Simulation summary

compound & system & theory & remark & core-level Ge 3d5/2 binding energy (from the vacuum level of the adsorbate-free surface, calibrated to one measured line) [eV] & core-level Ge 3d5/2 binding-energy shift (relative to the substrate's own line) [eV] \\
\hline
pristine p(2×2)-reconstructed Ge(100) with buckled dimers & surface Ge atom (bonded to 3 Ge, and to Co of the adsorbate; 0.5 Å below the adsorbate-free surface's top heavy atom) beside intact adsorbed CoCp(CO)2, coverage 0.78 × 10¹⁴ cm⁻² & HSE06 ΔSCF on r²SCAN+rVV10 geometries & its lab check passed, but had no case like this; a 3p hole stands in for the 3d one & 33.95 & 0.13 \\